Au on Se's site in free-standing monolayer 2H-MoSe2
functional: rev-vdW-DF2
equilibrium charge state at midgap: 0.00 e

TiSi2O6 (amorphous), over an ensemble of 5 cells of 108 atoms
functional: r2SCAN+rVV10
remark: a learned potential made the glass
density: 2.49 g/cm³

aqueous cleavage of the Si-Si bond of SiF-Si at a corner of a ten-atom cage cut from silicon and capped with H, as on a (111) face (a cluster model of silicon) by HF, microsolvated by 3 extra waters, 1 mol/L etchant, associative route
functional: r2SCAN-D4/SMD//B3LYP-D4
remark: this method missed its lab check
ΔG(separated reactants → reactant complex) at 25 °C: 26.6 kJ/mol
first transition-state Gibbs energy referenced to infinitely separated reactants (silicon–fluorine bond formation and 2 hydrogen transfers, 25 °C): 48.2 kJ/mol
Gibbs free energy of the first intermediate (adduct) relative to the separated reactants at 25 °C: 50.8 kJ/mol
relative Gibbs energy ΔG of INT2 (bond cleaved, incoming group bound to the central atom, 25 °C, separated reactants as zero): 89.5 kJ/mol
ΔG(separated reactants → H-transfer TS3) at 25 °C: 103.9 kJ/mol
ΔG(separated reactants → product complex) at 25 °C: -37.1 kJ/mol

AlN (aluminium nitride) [P63mc, No. 186], ordered alloy with silicon at a site fraction x = 1/8 on the aluminum sublattice, wurtzite, charge-neutral Al7SiN8 supercell, space group P3m1, uniaxial tension along [0001], other stress components relaxed
functional: r2SCAN
remark: run without spin, though a magnetic state lies lower at the highest stress
lateral strain in the [2-1-10] direction at 13.8% elongation: -1.8 %
lateral strain in the [2-1-10] direction at 15% elongation: -1.8 %

gaseous Si(OEt)⁻, triplet, anion of: ethoxosilicon
functional: PBE0-D3(BJ)//ωB97X-D3(BJ)
remark: the singlet is spin-contaminated, so the true gap is probably about twice this
electronic energy of the singlet state with respect to the triplet state: 0.16 eV

β-gallium sesquioxide [C2/m, No. 12], point defect N_O, charge -1, on the O site with 4 Ga at 1.87 to 2.07 Å, atom: O with 4 Ga at 1.84 to 2.15 Å, 2.7 Å from the defect
functional: PBEsol ΔSCF on r2SCAN geometries
remark: such values missed their lab check
O 1s core-level shift relative to the same site in the perfect crystal: -0.66 eV
O 1s core-level shift with respect to the site-averaged pristine bulk value: -0.55 eV

amorphous mixed oxide of indium, gallium and zinc in the atomic proportions 1:2:1, O atom (neighbours Zn at 1.92 Å (which has 4 O), Ga at 1.95 Å (5 O), In at 2.19 Å (5 O), In at 2.22 Å (6 O)), pristine, quenched model 3
functional: LAK ΔSCF on r2SCAN geometries
remark: not checked against measurements; a learned potential made the glass
core-electron binding energy shift ΔCEBE of O 1s from the O mean in the defect-free film: -0.39 eV

an isolated pair of neutral P and W atoms, lowest electronic state found, relative to the separate atoms
functional: scalar-relativistic MP2
remark: not checked against measurements; lacks spin-orbit coupling, which matters here; less sure, as one determinant describes the pair poorly
E_int at R = 1.1 Å: 75.99 eV

Si dangling bond back-bonded to three C atoms near the Al2O3/4H-SiC(0001) interface, 0.9 Å into the 4H-SiC from interface 1, the Si face, (0001), of 4H-SiC against Al2O3, total charge 0, reaction: Si• + H2 → Si-H + H
functional: HISS
remark: one path at one site in one model; the end was held apart, and is no minimum; the same calculation in HSE06 missed its lab check
reaction energy: 0.23 eV

the reaction CF3CHO* → CF3CO* + H* on Ru(0001)
functional: harmonic transition-state theory on r2SCAN+rVV10//rev-vdW-DF2
remark: the same calculation in rev-vdW-DF2 missed its lab check on barriers
log10(k_f/s⁻¹) at 200 °C: 12.0
log10(k_f/s⁻¹) at 300 °C: 12.3
log10(k_f/s⁻¹) at 400 °C: 12.5
base-10 logarithm of the per-site reverse rate constant in s⁻¹ at 300 °C and unit coverages: 7.6
log10 of the reactive sticking coefficient at 300 °C: 0.0

methylated a-SiO2 representing SiOCH, with surface densities of 2.8 nm⁻² for Si-CH3 and 1.4 nm⁻² for OH, tris(dimethylamino)(methyl)silane adsorbed, 1.45 nm² of surface per supercell
functional: transition-state theory on HSE06-D3(BJ)//r2SCAN+rVV10
remark: not checked against measurements; one patch of a glass that a learned potential made; the slab may have a lower form
Arrhenius E_des for intact molecular desorption at 250 °C: 0.84 eV
log10 of the molecular desorption rate constant in s⁻¹ at 150 °C: 8.4
log10 of the molecular desorption rate constant in s⁻¹ at 250 °C: 10.3
log10 of the molecular desorption rate constant in s⁻¹ at 350 °C: 11.6
log10 of the molecular desorption rate constant in s⁻¹ at 450 °C: 12.5

capacitor at V = 0 (film: wurtzite AlN (0001), both electrodes: TiN (111) with N termination), 8 cation layers, mismatch taken up by straining the rock-salt TiN, abrupt interfaces, no domain walls
functional: PBEsol with a finer k-mesh on r2SCAN+rVV10 geometries
remark: the same calculation in r2SCAN+rVV10 missed its lab check; an electrode reconstructed; sensitive to the k-mesh; includes any change in the interface's bonding
switching-induced shift of the electron injection barrier (P away from minus toward the electrode): -0.44 eV

amorphous mixed oxide of indium, gallium and zinc in the atomic proportions 2:1:2, O atom (bonded to 1 Ga and 3 Zn; 2.91 Å from the defect) at interstitial H (charge -1; as a hydroxyl; nearest metals Zn at 2.3 Å, Ga at 2.5 Å, Ga at 2.5 Å, Zn at 2.6 Å and Zn at 2.8 Å)
functional: r2SCAN
remark: not checked against measurements; a learned potential made the glass; metals trap two of the electrons, and in HSE06 such forms are almost never as stable as charge +1; without the cell's charged background, about 0.2 eV higher per unit of positive charge; with the core hole its sign may differ
initial-state O 1s core-level shift (CLS) from the mean O binding energy in the defect-free film: 0.04 eV
defect-induced initial-state shift in the O 1s binding energy of the same atom: -0.20 eV

F impurity at the Σ9 (221)[1-10] symmetric tilt grain boundary in face-centered cubic Cu, area per solute atom of 0.77 nm²
functional: r2SCAN
remark: this method missed its lab check
solute segregation energy to the lowest-energy site from a substitutional site in bulk Cu (negative if bound): -0.73 eV

bcc Mo bicrystal with Ti at its Σ3 (110) twist boundary, area per solute atom of 0.84 nm²
functional: PBEsol
remark: only its sign in r2SCAN was checked against measurements
ΔW_sep per solute atom (Rice-Wang), solute at the most stable site of either fracture surface, negative for embrittlement: -0.22 eV

gas-phase reaction Al(CH3CH(CH2)CH3)2(EtCp) → AlH(CH3CH(CH2)CH3)(EtCp) + CH3C(CH2)CH3
functional: r2SCAN-D4//PBE0-D3(BJ)
remark: the same calculation in ωB97M-V missed its lab check
enthalpy change for the reaction at 298 K: 101.0 kJ/mol